compound	symmetry	method	result
orthorhombic Sc3Ge2S	Immm	r²SCAN	electrons per atom (filled shells, Sc 3d) 1.8; band centre from the Fermi level (filled shells, Sc 3d) -2.01 eV; electrons per atom (filled shells, Ge 4s) 1.5; band centre from the Fermi level (filled shells, Ge 4s) -8.01 eV; electrons per atom (filled shells, Ge 4p) 3.2; band centre from the Fermi level (filled shells, Ge 4p) -1.59 eV
tetragonal Ba2ScAg3Bi4	P-4m2	r2SCAN+rVV10	mean Bader basin volume (Ba) 29.7 Å³; mean Bader basin volume (Sc) 15.3 Å³; mean Bader basin volume (Ag) 24.9 Å³; mean Bader basin volume (Bi) 36.7 Å³
hexagonal Hf6CoAl2	P-62m	r²SCAN	absorption of a small sphere in water (400 to 700 nm) 14 μm²/μm³; absorption of a small sphere in water (700 to 1350 nm) 5.8 μm²/μm³
rhombohedral TiMo4	R-3m	r²SCAN	shear modulus 99.1 GPa; Young's modulus 261 GPa; Poisson ratio 0.32; density 9.19 g/cm³; hydrostatic bulk modulus 238 GPa; universal anisotropy index 0.37